Calculated properties

At the HSE level, Ba2CuInO3S (#129) shows an average volume per atom of 17.8 Å³/atom. According to PBEsol+DMFT, Ruddlesden–Popper Sr3V2O7 (+1.2% [100] uniaxial strain) has a largest long-lived d-shell local moment in the paramagnetic state of 0.497 μ_B, a largest instantaneous d-shell moment m_inst of 1.580 μ_B and a quasiparticle mass enhancement of 1.763.